DFT (LDA) predicts that rock-salt RbH in Fm-3m has a hole conductivity effective mass (directional harmonic mean) of 0.700 mₑ, a Hill-averaged shear modulus G_H of 10.12 GPa, an E_VRH of 24.74 GPa, an elastic stiffness coefficient c11 of 35.50 GPa, an elastic stiffness coefficient c12 of 4.52 GPa and an elastic stiffness coefficient c44 of 7.56 GPa. DFT-PBE gives zincblende InP in F-43m, No. 216 (+2.4% uniaxial strain parallel to [111]) a hole conductivity effective mass (directional harmonic mean) of 0.076 mₑ, a total energy per atom referenced to zero strain of 4.719 meV atom⁻¹ and a uniaxial stress σ (positive in tension) of 2.396 GPa. In the lab, unstrained InP (F-43m) shows a hole mass of 0.56 m_e (300 K). DFT (LDA) gives rocksalt BaSe in Fm-3m, No. 225 (under 1.5 GPa) a hole conductivity effective mass (directional harmonic mean) of 0.421 mₑ. WC gives HgGa2Se4 in I-4 (on the lattice of HgGa2S4) a hole conductivity effective mass (directional harmonic mean) of 0.182 mₑ. DFT-PBEsol gives c-BP (biaxially strained by -4.5% in the (111) plane) a hole conductivity effective mass (directional harmonic mean) of 0.281 mₑ, a total energy per atom referenced to zero strain of 75.12 meV atom⁻¹ and a mean in-plane stress σ_∥ (positive = tensile) of -24.54 GPa. DFT (LDA) predicts that trigonal YScGaN3 in P3m1, No. 156 (using the YScInN3 cell parameters) has a hole conductivity effective mass (directional harmonic mean) of 0.589 mₑ. LAK gives cubic BaF2 in Fm-3m, No. 225 (under 7.5 GPa) (remark: doubtful) a hole conductivity effective mass (directional harmonic mean) of 3.219 mₑ. revPBE gives hexagonal diamond Si in P6_3/mmc, No. 194 (under 2 GPa) a hole conductivity effective mass (directional harmonic mean) of 0.264 mₑ. As measured, Si (phase not stated) at ambient pressure has a hole mass of 0.16 m_e (lowest hole mass). GFN1-xTB (tight binding) predicts that tetragonal B2NP in P-4m2, No. 115 has a hole conductivity effective mass (directional harmonic mean) of 0.403 mₑ, a Hill-averaged shear modulus G_H of 190.8 GPa, an E_VRH of 450.6 GPa, an elastic stiffness coefficient c11 of 512.4 GPa and an elastic stiffness coefficient c12 of 48.36 GPa. DFT (r2SCAN) predicts that trigonal CaZn2P2 in P-3m1, No. 164 (-1% uniaxial strain parallel to [0001]) has a hole conductivity effective mass (directional harmonic mean) of 0.242 mₑ, a total energy per atom referenced to zero strain of 0.637 meV atom⁻¹ and a uniaxial stress σ (positive in tension) of -1.173 GPa. DFT-PBE gives tetragonal ordered Mg0.25Zn0.75Te in I-42m, No. 121 a hole conductivity effective mass (directional harmonic mean) of 0.218 mₑ. DFT-PBEsol gives rhombohedral ordered Al0.5In0.5N in R-3m, No. 166 (remark: doubtful) a hole conductivity effective mass (directional harmonic mean) of 0.699 mₑ. DFT-PBEsol predicts that In2AlPSb2 in I-4m2 (remark: doubtful: the gap is so narrow that the bands may be inverted) has a hole conductivity effective mass (directional harmonic mean) of 0.056 mₑ.